r²SCAN+SOC run on monoclinic SrZn2Sn2 (010) surface [P2_1/m, no. 11], 9.0 Å thin film finished: computed band gap = 0.00 eV
DFT (PBEsol) run on tetragonal Sc5PSe4 (100) surface [I4/m, no. 87], 4.3 Å thin film finished: computed band gap = 0.00 eV